compound  symmetry  method  remark  highest Γ-point phonon frequency [cm-1]
V2Co2BaO8  #142  r²SCAN+U  without LO-TO splitting  914